Calculated properties

[MACE-MPA-0 (machine-learned potential)] scandium orthoniobate [C2/m, no. 12] (remark: without LO-TO splitting): top zone-centre optical mode = 839 cm⁻¹
[r2SCAN-L] hcp Ag [P63/mmc], Sn substituting for Ag, 1 in 36 (remark: doubtful: it includes the strain energy of another functional's geometry): substitution energy = -0.14 eV
[HSE12] Mg2HgS3 [Fdd2], (010) surface, 12.1 Å film: computed E_gap = 3.41 eV
[DFT-r2SCAN] SrMgCu2Ga2 [P-3m1], (11-20) surface, 8.5 Å film: average DOS within approximately ±0.2 eV of the Fermi level = 0.381 states/eV per atom
[rVV10] In2Ga4Te3S3 [Cm, no. 8], nanosheet, 2 monolayers: cleavage energy E_cl = 0.40 J m-2
[MS-B86bl] Zr8C2SO [C2/m, no. 12]: enthalpy of formation = -1.00 eV per atom
[DD-r2SCANH] AgInSnTe4 [I-4, no. 82]: computed largest eigenvalue gap in the neighborhood of the Fermi level = 1.430 eV, computed ε(lowest unoccupied) − ε(highest occupied) = 1.430 eV
[DFT-PBEsol] Co2Hf3Si4 [C2/m, no. 12]: enthalpy of formation = -0.83 eV per atom
[DFT-r2SCAN] ZrMoSe4 [Cm], sheet, 1 layer: ionization potential = 6.01 eV
[rVV10] 2H-NbTe2 [P63/mmc], neutral Te interstitial, 24-atom cell: average DOS within approximately ±0.4 eV of the Fermi level = 0.521 states/eV per atom
[r2SCAN+rVV10] NaTaOCl4 [C2/m, no. 12], nanosheet, 2 monolayers (remark: doubtful: the cells may differ in a second way, such as a distortion that only some of them made, so their differences needn't come from the stated change): electron band mass = 0.99 m_e
[evGW0@r2SCAN] Sn3Ge3N8 [Imm2, no. 44]: computed E_gap = 1.77 eV